M06-2X gives Ag₂CdSnTe₂SSe (space group P1) a theoretical band gap of 3.3 eV.

PET-MAD-S 1.6 (machine-learned potential) gives I_Se (site 4 of 6) in CaAsSe₃ (space group P1) (site fraction 1/18) (remark: doubtful: the cell, or its vacuum, may be too small for this result) a substitution energy of 0.0 eV.